K2AcLaO4 (P2/m) | DD-r2SCANH | computed VBM–CBM gap: 6.17 eV
YCuSn (P63mc) | SCAN+rVV10 | mean density of states in a window of roughly ±0.2 eV centred on E_F: 0.141 states/eV per atom
Zn4Pb2Se4TeS (Cm), on the lattice of Zn4Hg2Se4TeS | HSE06 hybrid DFT | computed VBM–CBM gap: 0.84 eV
TeSeO6 (Pnn2) | r2SCAN meta-GGA | mean nearest-neighbour (NN) distance of selenium for a coordination number of 6: 1.809 Å
rhombohedral Mn5SSe3Te (R3m), keeping the Zn5SSe3Te lattice | DFT (PBEsol) (remark: without LO-TO splitting) | top zone-centre optical mode: 331 cm⁻¹
tetragonal MgCu2SiS4 (I-42m) | r2SCAN meta-GGA | frequency of the lowest Γ-point optical mode (negative values denote imaginary frequencies): 86.66 cm⁻¹ | mean κ_lat (T = 300 K): 5.851 W/m·K | phonon thermal conductivity κ_ph in the plane normal to c at 300 K: 6.179 W/m·K | κ_L along the c axis at 300 K: 5.194 W/m·K | average lattice thermal conductivity of the isotopically pure crystal at 300 K: 5.897 W/m·K
monoclinic Cu2In2Te3S (C2) | r2SCAN meta-GGA | speed of sound (shear waves, polycrystal): 2.000 km/s | θ_D from elastic constants: 220.0 K
tetragonal AgInCl4 (I-4) | DFT (PBEsol) (remark: doubtful) | hole effective mass (harmonic mean over directions): 2.052 m0
InGa2P3 (Pmm2) | PET-MAD-S 1.6 (machine-learned potential) | ΔE_f: -0.45 eV/atom
trigonal AISe (P3m1) | HSE06 hybrid DFT (remark: doubtful: it includes the strain energy of another functional's geometry) | ΔE_f: -0.45 eV/atom; vs observed: AgInSe2 (I-42d): formation enthalpy -241.8 kJ/mol
MoSi2-type Au2Al | DFT (PBEsol) | frequency of the lowest Γ-point optical mode (negative values denote imaginary frequencies): 91.97 cm⁻¹
chalcopyrite copper aluminum selenide | DFT-LDA | ΔE_f: -0.61 eV/atom
tetragonal Fe2Co (I4/mmm), at 12 GPa | r2SCAN+rVV10 | net magnetization: 2.43 μB/atom
SnTeS4 (C2/m) | r2SCAN+D3(BJ) | ΔE_f: -0.28 eV/atom
tetragonal Rb2KTeH (P4/mmm) | DFT (PBEsol) | electron effective mass: 0.44 m0
KNaLi2S2 (P4mm) | r2SCAN meta-GGA | lattice parameter a: 4.159 Å | c: 6.860 Å | density: 1.961 g/cm³ | mean nearest-neighbour (NN) spacing: 2.663 Å
orthorhombic VRuPtAu (Pmmm) | DFT-LDA | mean density of states in a window of roughly ±0.2 eV centred on E_F: 1.060 states/eV per atom | avg. Fermi velocity v_F: 2.531 10⁵ m/s | spin polarisation in the vicinity of the Fermi level: 45.55 % | largest local magnetic moment (spin contribution): 0.703 μ_B
trigonal Y2ZrN3 (P-3m1), at 8 GPa | r2SCAN meta-GGA | frequency of the lowest Γ-point optical mode (negative values denote imaginary frequencies): 142.1 cm⁻¹
orthorhombic GaAl2As3 (Immm) | HSE06 hybrid DFT | mean density of states in a window of roughly ±0.2 eV centred on E_F: 0.405 states/eV per atom
rhombohedral In3Al2As3Sb2 (R3m) | DFT (PBEsol) (remark: without LO-TO splitting) | top zone-centre optical mode: 352 cm⁻¹
orthorhombic Ti3Au (Cmcm) | DFT (PBEsol) | mean density of states in a window of roughly ±0.2 eV centred on E_F: 1.097 states/eV per atom
tetragonal Rb2AsCl5 (I4mm) | r2SCAN meta-GGA (remark: doubtful) | hole effective mass (harmonic mean over directions): 2.259 m0
trigonal RbTlS (P3m1) | r2SCAN meta-GGA | static relative permittivity: 9.5
tetragonal Ba2Sr2CuPdO4Se2 (I-4m2) | MACE-MPA-0 (machine-learned potential) | ΔE_f: -1.80 eV/atom